non-crystalline InGaZnO4, Ga atom (neighbours O at 1.91, 1.93, 1.96 and 2.17 Å; H at 1.67 Å; nearest metal Ga at 3.10 Å; 1.67 Å from the defect) at an O vacancy holding one H (charge +1; as H on metal; the missing O was bonded to 1 In, 1 Ga and 1 Zn; nearest metals Ga at 2.0 Å, In at 2.3 Å, Zn at 2.5 Å, Ga at 2.8 Å and Ga at 3.2 Å)
functional: DFT (r2SCAN)
remark: not checked against measurements; a learned potential made the glass; without the cell's charged background, about 0.2 eV higher per unit of positive charge; with the core hole its sign may differ
initial-state Ga 1s core-level binding energy shift relative to the Ga average in the defect-free film: 0.71 eV
Ga 1s binding energy shift in the initial-state approximation, relative to the same atom without the defect: 0.28 eV

amorphous SiO2 with 4.1×10¹⁴ OH/cm², reaction O-H* + SiMe2Cl2 → O-SiMe2Cl* + HCl (SiMe2Cl2 = dichlorodimethylsilane), supercell area 1.45 nm², p_gas = 10 Pa
functional: transition-state theory on optB88-vdW//r²SCAN+rVV10
remark: not checked against measurements; one patch of a glass that a learned potential made; the reference surface relaxed to a lower form; the slab has a lower form
log10 of the desorption rate constant of the gaseous product in s⁻¹ at 250 °C: 13.0